Calculations on Cu4Ge (No. 87) with r2SCAN yield a volumetric mass density of 8.92 g/cm3, an E_compound − E_competing phases of 20 meV atom⁻¹, a cohesive energy Ec of 3.87 eV atom⁻¹ and a N(EF) of 0.25 per eV per atom.
Calculations on MgAl10O16 (R3m) (temperature: 300, grain: 20) with Boltzmann equation in the hybrid HSE06 yield an average lattice thermal conductivity at 300 K from the Boltzmann transport equation (HSE06) of 25.39 W/m·K, a lattice thermal conductivity along the least conductive direction at 300 K (BTE, HSE06) of 24.74 W/m·K, a ratio of maximum to minimum directional lattice thermal conductivity at 300 K from the Boltzmann transport equation with HSE06 of 1.04, a HSE06 mean relative line width of the phonon modes at 300 K from the Peierls-Boltzmann equation of 0.83 %, a relative coherence contribution to the lattice thermal conductivity at 300 K (BTE, HSE06) of 6.19 % and an isotropically averaged κph for 20 nm grains at 300 K at the HSE06 level of 6.3 W/m·K.
With r2SCAN, we obtain for Bi6PoO12 (No. 148) a volumetric mass density of 9.00 g/cm3, an E_compound − E_competing phases of 24 meV atom⁻¹ and a cohesive energy Ec of 3.81 eV atom⁻¹.
With HSE06, we obtain for P2S3 (diphosphorus trisulfide) (No. 34) a calculated energy band gap of 2.78 eV.
With r2SCAN+D4, we obtain for the (010) surface of SeCl2 (P212121) a surface energy σ of 0.14 J/m^2.
With r2SCAN+U, we obtain for Cs5NiO2(O2)2 (No. 2) a formation energy of -1.21 eV atom⁻¹.
With TASK, we obtain for HfTiSnO6 (P42nm) a calculated TASK band gap indirectness (E_dir − Eg) of 0.00 eV.
With r2SCAN, we obtain for NaNiGa2Al4 (P4/mmm) a net spin moment of 0.00 μ_B/atom.